Computed values

- (100)-oriented monoclinic N₄Sc₅Zr surface (C2/m): the study of adsorption in HSE06 (starting from r²SCAN's structures) adsorption energy of O by HSE06 -3.834 eV
- (010)-oriented monoclinic Ag₂HgSeSiTe₃ surface (Cm): the study of adsorption in HSE06 (starting from r²SCAN+rVV10's structures) adsorption energy of O by HSE06 0.62 eV, adsorption energy of S by HSE06 0.44 eV, adsorption energy of O less that of S by HSE06 0.18 eV